Calculated properties

## single gas-phase pair of neutral S and Y atoms, lowest electronic state found, relative to the separate atoms
scalar-relativistic LDA results
remark: not checked against measurements
interaction potential at an internuclear distance of 0.2 Å: 11367.6 eV
interaction potential at an internuclear distance of 0.25 Å: 6957.1 eV
interaction potential at an internuclear distance of 0.3 Å: 4537.3 eV
interaction potential at an internuclear distance of 0.35 Å: 3134.5 eV
interaction potential at an internuclear distance of 0.4 Å: 2261.8 eV
interaction potential at an internuclear distance of 0.45 Å: 1643.3 eV

## single gas-phase pair of neutral F and Ca atoms, lowest electronic state found, relative to the separate atoms
scalar-relativistic ωB97M-V results
remark: not checked against measurements
interaction potential at an internuclear distance of 0.125 Å: 9160.0 eV
interaction potential at an internuclear distance of 0.15 Å: 6728.6 eV
interaction potential at an internuclear distance of 0.2 Å: 3925.1 eV
interaction potential at an internuclear distance of 0.25 Å: 2456.4 eV
interaction potential at an internuclear distance of 0.3 Å: 1634.2 eV
interaction potential at an internuclear distance of 0.35 Å: 1148.6 eV

## an isolated pair of neutral As and Br atoms, lowest electronic state found, relative to the separate atoms
scalar-relativistic PBE0 results
remark: not checked against measurements
interaction potential at an internuclear distance of 1.2 Å: 57.88 eV
interaction potential at an internuclear distance of 1.3 Å: 37.36 eV
interaction potential at an internuclear distance of 1.4 Å: 23.43 eV
interaction potential at an internuclear distance of 1.5 Å: 14.03 eV
interaction potential at an internuclear distance of 1.6 Å: 7.727 eV
interaction potential at an internuclear distance of 1.8 Å: 0.850 eV

## an isolated pair of neutral Kr and Pt atoms, lowest electronic state found, relative to the separate atoms
scalar-relativistic MP2 results
remark: not checked against measurements; lacks spin-orbit coupling, which matters here
interaction potential at an internuclear distance of 1.8 Å: 4.196 eV
interaction potential at an internuclear distance of 2 Å: 0.738 eV
interaction potential at an internuclear distance of 2.2 Å: -0.321 eV
interaction potential at an internuclear distance of 2.4 Å: -0.459 eV
interaction potential at an internuclear distance of 2.6 Å: -0.315 eV